Computed values

formula & functional & average electron effective mass [mₑ] \\
\hline
calcite lutetium borate & r2SCAN, without spin-orbit coupling, over all directions & 0.48 \\